Computed values

| formula | symmetry | system | method | remark | result |
|---|---|---|---|---|---|
| amorphous In-Ga-Zn-O (In:Ga:Zn = 5:1:3) | - | Ga atom (bonded to 4 O; 3.34 Å from the defect) at an O vacancy (charge 0; the missing O was bonded to 2 In and 2 Zn; nearest metals Zn at 1.6 Å, Zn at 1.7 Å, In at 2.0 Å, In at 2.3 Å and Ga at 3.3 Å) | r2SCAN | such values missed their lab check; a learned potential made the glass; the structure isn't a minimum in HSE06 | ⁷¹Ga C_Q -9.0 MHz; quadrupole asymmetry parameter η 0.63 |
| CoSi (cobalt silicide) | No. 198 | freestanding 1.1 nm thick membrane with (100) surface orientation, made, 20 atomic layers, both faces Co/Si-terminated and cut 0.87 Å above the next Co/Si layer, with 5.2 N atoms/nm² adsorbed in an ordered layer on the top face | PBEsol on rescaled r2SCAN geometries | not checked against measurements | E_ads per N atom (vs. ½ N2, negative = exothermic, ZPE excluded) 0.11 eV |
| Si2CN4 | No. 41 | Sr replacing Si, with the pure elements as reservoirs | rev-vdW-DF2 with HSE06 band edges | not converged with the cell's size; not checked against measurements | formation energy for E_F in the middle of the band gap 1.75 eV; most stable charge state with the Fermi level at midgap -2 e |
| rutile SnO2 | P42/mnm | Cr on Sn's site, in its lowest form at each charge | DD-r2SCAN | the supercell may bias an open shell's anisotropy; not checked against measurements | minimum principal component of the elastic dipole tensor for q = 0 (positive = expansive) -13.2 eV; median of the three elastic dipole tensor eigenvalues for the defect with charge 0 (positive when the crystal tends to expand) -12.0 eV; elastic dipole tensor, max. principal value (q = 0, > 0 for expansion) -9.8 eV |
| zincblende ZnSe | - | F replacing Se, charge +1, F relaxed off the site, no free-carrier scattering, 1e20 defects/cm³ | r2SCAN + T-matrix and Boltzmann transport | this method missed its lab check on dopants that give free carriers; the defect's scattering is probably a little low; rough, as a distortion around the defect is nearly unstable | lattice thermal conductivity at 300 K with a boundary scattering length of 20 nm 3.03 W m⁻¹ K⁻¹; lattice thermal conductivity at 300 K with a boundary scattering length of 100 nm 4.73 W m⁻¹ K⁻¹; lattice thermal conductivity at 300 K with a boundary scattering length of 1000 nm 6.57 W m⁻¹ K⁻¹ |
| the aqueous cleavage of the Si-Si bond of Si(SiH3)3-SiH3 (a cluster model of silicon) by water (helped by NH3) | - | 3 further explicit waters, etchant at 1 mol/L, associative path | PBE0-D3(BJ)/SMD//B3LYP-D4 | this method missed its lab check | ΔG_RC relative to isolated reactants (T = 25 °C) 28.3 kJ mol⁻¹; first transition-state free energy with respect to infinitely separated reactants (silicon–oxygen bond formation and hydrogen transfer, 25 °C) 83.4 kJ mol⁻¹; G(first intermediate, adduct) − G(separated reactants) at 25 °C 74.5 kJ mol⁻¹; ΔG(TS2, Si–Si cleavage) vs. separated reactants at 25 °C 106.6 kJ mol⁻¹; Gibbs free energy of the second intermediate (bond cleaved, new group on the central atom) relative to the separated reactants at 25 °C 96.1 kJ mol⁻¹; relative Gibbs energy of the post-reaction complex (25 °C, separated reactants as zero) -2.9 kJ mol⁻¹ |
| β-Ga2O3 | - | S replacing O, on the O site with 3 Ga neighbours at a mean 1.91 Å, net spin 0 μB at charge +2 and 1 μB at charge +1 | r2SCAN | one charge is never the lowest (negative U); one vibration describes it poorly; the host also self-traps holes; from an extrapolated curve; such barriers missed their lab check, and real ones can be far lower | Marcus barrier height for hole trapping at the defect with charge +1 0.20 eV |
| interstitial O near the monoclinic HfO2(001)/amorphous SiO2 interface | - | 0.1 Å into the monoclinic HfO2 from interface 1, bonded to 1 O at charge +2, bonded to 2 Si at charge -2 | HSE06 | one site in one model; its depth differs with its charge | M_tot (spin) for charge state -2 0.00 Bohr magnetons; O–Si bond length, the shortest bond of the O atom, in charge state -2 1.642 Å; IAO partial charge on O (charge state -2) -0.92 e |
| non-crystalline In-Zn oxide of metal composition In:Zn = 1:1 | - | O atom (bonded to 4 In; 3.97 Å from the defect) at an O vacancy with one H 2.3 Å away (charge -1; as H on metal; the missing O was bonded to 1 In and 3 Zn; the metals nearest to the vacant site are In at 1.9 Å, Zn at 2.0 Å, Zn at 2.2 Å, Zn at 2.2 Å and In at 3.0 Å) | LAK on r2SCAN geometries | such values missed their lab check; a learned potential made the glass; it may ionize in a larger cell; metals trap two of the electrons, and in HSE06 such forms are almost never as stable as charge +1 | C_Q (e²qQ/h) of ¹⁷O 2.23 MHz |
| ZnTe (zinc telluride) | No. 216 | Sn replacing Zn, net spin 1 μB at charge +1 and 0 μB at charge 0 | HSE06 | such values missed their lab check | Franck–Condon shift d_FC in charge state +1, from the geometry of charge state 0 0.26 eV; S (q = +1, from the q = 0 geometry) 20; effective phonon frequency ħΩ for charge state +1 in the +1/0 configuration coordinate diagram 12 meV; Franck–Condon shift d_FC in charge state 0, from the geometry of charge state +1 0.28 eV; S (q = 0, from the q = +1 geometry) 21; effective phonon frequency ħΩ for charge state 0 in the +1/0 configuration coordinate diagram 12 meV |
| polar orthorhombic HfO2 | No. 29 | Zr replacing Hf adjacent to Si replacing Hf, charge +1, spin 1/2, about C1 symmetry, nucleus: Hf with 7 O at 2.05 to 2.32 Å, 3.54 Å from the atom with the most spin | DD-PBE0 on HSE06 geometries | the electron may be partly the host's own; the isotropic part lacks core polarization | Hf-177 isotropic HFCC -5.13 MHz; ¹⁷⁷Hf anisotropic hyperfine parameter b (A∥ = a + 2b) 0.17 MHz |
| zincblende InP | - | Ru replacing In, in its lowest form at each charge | DD-r2SCAN | - | relaxation volume in charge state 0 -17.0 Å^3; minimum dE_f/dε over defect orientations for biaxial tensile strain in the (001) plane, charge state 0 34 meV/%; upper bound over defect orientations of the formation energy change per unit tensile biaxial strain in the (001) plane, defect charge 0 86 meV/%; lowest slope of formation energy vs. tensile strain among defect orientations, uniaxial stress along [110], charge 0 -14 meV/%; rate of change of the formation energy with uniaxial-stress tensile strain along [110], q = 0, highest value over orientations 47 meV/% |
| SnSSe/HfSe2 stack with the upper layer slid 5/6 of the long diagonal away from AbC CaB stacking, SnSSe uppermost in Se-Sn-S order from the bottom | - | sites lettered from the bottom, anions in capitals, strained to a common lattice, AbC AbC is at 1/3 | r2SCAN+rVV10 | not checked against measurements | E_rel (reference: AbC AbC stacking) 50.61 meV per unit cell; interlayer gap Δz between the interfacial atomic planes 3.536 Å; ΔV (top vacuum − bottom vacuum) -266.6 mV |
| LaCl3 (10-10) surface | - | reaction La(acnac)2* + Cl* → La vacancy + LaCl(acnac)2(g) (acnac = 4-iminopent-2-en-2-olate) at a top La atom (originally bonded to 8 Cl), 1.96 nm² cell | ωB97M-V//r2SCAN+rVV10 | not checked against measurements | energy to desorb the etch product 5.38 eV |
| corundum (Al2O3) | - | Hg replacing Al, net spin 0 μB at charge -1 and 1 μB at charge -2 | r2SCAN | from an extrapolated curve; such barriers missed their lab check, and real ones can be far lower | classical activation energy for electron capture at charge -1, from the CC diagram 0.06 eV; E_b (Marcus), electron capture, q = -1 0.07 eV |
| HfF4 (-111) surface | - | reaction Hf(Me2amd)2* + F* + H(Me2amd)(g) → Hf(Me2amd)3* + HF(g) (Me2amd = N,N'-dimethylacetamidinate) at a top Hf atom (originally bonded to 6 F), 1.78 nm² cell | r2SCAN+rVV10 | not checked against measurements; a state may be metastable | reaction energy for uptake of the ligand 1.27 eV |
| 4H-SiC | - | S replacing C adjacent to S replacing C, 4H polytype, charge +1, spin 1/2, on the hexagonal site of C and the quasi-cubic site of C, about Cs symmetry, nucleus: C with 4 Si at 1.84 to 1.89 Å, 1.86 Å from the atom with the most spin, mean of 2 alike | r2SCAN on HSE06 geometries | in a test radical the isotropic part was over 25% off the all-electron value | ¹³C Fermi contact term a 29.6 MHz; ¹³C anisotropic hyperfine parameter b (A∥ = a + 2b) 1.53 MHz |
| self-trapped holes (a peroxide at charge +2) in amorphous In-Ga-Zn oxide (In:Ga:Zn = 2:3:1) | - | on atoms within a few Å of an O site at the top of the valence band, originally bonded to Ga at 1.90 Å, Zn at 1.96 Å, In at 2.09 Å, Fermi level at the conduction band minimum, against the perfect film | HSE06 | a learned potential made the glass; not checked against measurements, and a related check on crystals missed; one site in one model | formation energy in charge state +2 3.14 eV |
| Ta2N (tantalum nitride) | No. 162 | Ir diffusion by exchange with a vacancy, on Ta's site, paired with a vacancy of Ta | r2SCAN | - | Q_Bader(Ir), lowest-energy state -0.77 e; local magnetic moment on Ir in the most stable configuration 0 Bohr magnetons; relaxation volume in the lowest-energy state -4.9 Å^3; closest Ir-N contact in the lowest-energy structure 2.11 Å |
| Al2O3-covered, indium-terminated InP(001) | - | In dangling bond (backed by two P and one O) (charge +1; 0.9 Å into the InP from the interface; nearest its centre are In at 0.0 Å, O at 2.1 Å and P at 2.5 Å) in a stack | PBEsol on HSE06 geometries | atoms' shifts narrowly missed their lab check; one small model of the interface; includes a wider rearrangement of the stack | defect-induced initial-state O 1s binding-energy shift for one atom 4.2 Å from the defect center (higher-valued of 2 site types at that distance) 0.25 eV; defect-induced initial-state In 3d CLS of a single atom at 4.3 Å from the centre of the defect 0.25 eV; defect-induced ΔE_B(P 2p) (initial state, averaged over 2 atoms 4.4 Å from the defect center) 0.21 eV |
| Be on Ta's site in amorphous TaB2 | - | mean over sites | r2SCAN | not checked against measurements; a learned potential made the glass; some hops end in hardly any well; only 2 sites gave a value; sites were chosen for an easy hop of the host's atom | E_m into a neighbouring V_Ta 0.57 eV |
| MoN | Pnma | Au on Mo's site | r2SCAN | - | QTAIM atomic charge q(Au) 0.32 e; local magnetic moment on Au 0 Bohr magnetons; trace of the relaxation volume tensor 5.6 Å^3; closest Au-N contact 2.32 Å; closest Au-Mo contact 2.76 Å |
| gas-phase dissociative ionization e⁻ + V(NtBu)Cl3 → V(NtBu)Cl2 + Cl⁺ + 2 e⁻ | - | - | ωB97M-V//ωB97X-D3(BJ) | not checked against measurements; the double hybrid and the other functionals disagree | thermochemical threshold at 0 K 16.26 eV |
| clean Si(001)-(2×1) apart from the reaction site | - | reaction Ge2H5* → GeH2* + GeH3* (decomposition of an adsorbed fragment; the group's GeH3 moves to a surface Si atom that is bonded to its site, and its Ge atom bonds to a surface Si atom that is bonded to its site) at neighbouring atoms of two dimers in one row (Si-Ge2H5 and Si-H), 2.36 nm² cell | transition-state theory on r2SCAN+rVV10 | this method missed its lab check on barriers; a state with two lone dangling bonds may have a lower, spin-polarized form; other bonds change too; the reference surface relaxed to a lower form | log10[k(400 °C)/s⁻¹] 7.2; log10[k(600 °C)/s⁻¹] 8.6; log10[k(800 °C)/s⁻¹] 9.4; log10[k(1000 °C)/s⁻¹] 10.0 |
| zinc blende AlN with Li on 12.5% of the cation sites and Ta on 12.5% of the cation sites | - | stress-free, one quasi-random Al36Li6Ta6N48 cell | r2SCAN+rVV10 | not checked against measurements | energy relative to the wurtzite-type (B4) structure -10.1 meV per formula unit |
| an extra Ni atom in phosphosilicate glass with one P to eight Si | - | charge -1, mean over cells' lowest sites | r2SCAN | the glass is a bond-switching model | Bader effective charge of Ni, positive for electron loss 0.51 e; total magnetic moment 1 Bohr magnetons |
| amorphous In-Ga-Zn-O (In:Ga:Zn = 1:4:1) | - | Ga atom (bonded to 4 O; 2.56 Å from the defect) at an O vacancy (charge +2; the missing O was bonded to 2 Ga and 1 Zn; nearest metals Ga at 2.0 Å, Ga at 2.3 Å, Ga at 2.6 Å, Zn at 2.7 Å and In at 3.4 Å) | HSE06 on r2SCAN geometries | such values missed their lab check; a learned potential made the glass; includes a lasting rearrangement of the glass | ⁷¹Ga C_Q -22.6 MHz |
| rhombohedral LaAlO3 | - | Mn replacing Al, net spin 3 μB at charge +1 and 4 μB at charge 0 | DD-r2SCAN | such values missed their lab check | vertical emission energy for radiative electron capture at charge state +1 1.88 eV; Franck-Condon photoionization energy for electron release from charge 0 4.73 eV; vertical photoluminescence energy for hole capture at charge 0 1.51 eV; optical ionization energy (vertical) for hole detrapping from charge +1 4.36 eV |
| reaction Ru(chd)(CO)3* → Ru(chd)(CO)2* + CO* on Ru(10-15) | - | chd: 1,3-cyclohexadiene | harmonic transition-state theory on RPBE//rev-vdW-DF2 | the barrier may be far too high, as the path may not begin at the reactant's lowest pose; it probably has a faster way to split | decadic logarithm of the forward rate coefficient in s⁻¹ at 200 °C 5.1; decadic logarithm of the forward rate coefficient in s⁻¹ at 300 °C 6.3; decadic logarithm of the forward rate coefficient in s⁻¹ at 400 °C 7.1 |
| the reaction HfCl4(g) + 8 SiH3Cl(g) → HfSi2(s) + 6 SiCl2(g) + 12 H2(g) | - | - | optB88-vdW//rev-vdW-DF2 | this method missed its lab check, putting depositions too far uphill | electronic energy change of the reaction, ΔE 8.81 eV; reaction free energy at 200 °C with each gas at 1 bar 2.97 eV; reaction free energy at 300 °C with each gas at 1 bar 1.89 eV; reaction free energy at 400 °C with each gas at 1 bar 0.80 eV |
| α-quartz SiO2(10-10) with 7.6 vicinal silanols per nm² | - | band of the O-H stretch of hydrogen-bonded OH bonded to Hf and Si (the higher in wavenumber of 2 such; one mode per cell) at the reacting site after the step O-H* + HfCl4 → O-HfCl3* + HCl, 1.3 nm² cell | r2SCAN+rVV10 | such values missed their lab check in r2SCAN+rVV10; the product may have lower forms; rough for a hydrogen-bonded group | 0→1 transition wavenumber (Morse oscillator estimate) 3383 cm-1 |
| Hf2Si2O5N2 glass | - | reaction Hf-N + H2 → Hf-H + H-N of one molecule with one Hf-N bond, at one 2.41 Å bond picked as typical, with the attacked Hf bonded to 5 O and 3 N, and the leaving N to 2 Si and 2 Hf at angles of 90°, 97° and 129° to the bond | PBE0-D3(BJ) on r2SCAN+rVV10 geometries | a learned potential made the glass | computed HOMO–LUMO gap at Γ of the initial molecule-free cell 5.32 eV; computed zone-centre energy gap of the cell before the neighbouring molecule reacts 5.29 eV |